Simulation summary

Task: estimate the SG4 result for NaLi2As (R3m) (remark: doubtful: the gap is so narrow that the bands may be inverted).
Answer: CBM effective mass 0.08 m_0